Task: estimate the r²SCAN result for Ir_W^0 in WIr3 in Pm-3m, no. 221 (W-rich environment, 32 atoms per supercell).
Answer: formation energy 1.4 eV

Q: What does r²SCAN+D3(BJ)-ATM give for Zn_Rh^0 in RhCu2Zn5 in C2/m, no. 12 (32 atoms per supercell, pure elements as reference)?
A: The formation energy is 1.7 eV.